| formula | space group | system | method | remark | result |
|---|---|---|---|---|---|
| V<sub>2</sub>Co | I4/mcm | - | SevenNet-0 (machine-learned potential) | - | volume 13 Å³ per atom |
| Ta4SnC2Se | P-6m2 | +1.5% uniaxial strain along [1-100] | GGA-PBEsol | doubtful | energy relative to the unstrained cell 2.293 meV/atom |
| NbCo<sub>4</sub>Al<sub>3</sub> | P4/mmm | - | MACE-MPA-0 (machine-learned potential) | - | lowest optical phonon at the zone centre (negative if imaginary) 99.41 cm⁻¹ |
| InScBrI3 | P1 | - | MGGAC | - | hole mass (harmonic mean over directions) 1.054 m_e |
| C5FeO5 | C2/c | at 8 GPa | r²SCAN+D3(BJ) | doubtful | hole mass (harmonic mean over directions) 2.956 m_e |
| CaMgPH | R-3m | -1% (0001) biaxial strain | HSE06 hybrid DFT | - | volume 18 Å³ per atom |
| LiLa<sub>2</sub>FeO<sub>6</sub> | R-3 | -1.5% strain applied along the [0001] axis | HSE06 hybrid DFT | not the ground state | electron effective mass 1.58 electron masses |
| SrHfTeO<sub>6</sub> | P312 | - | r2SCAN meta-GGA | - | volume 15 Å³ per atom |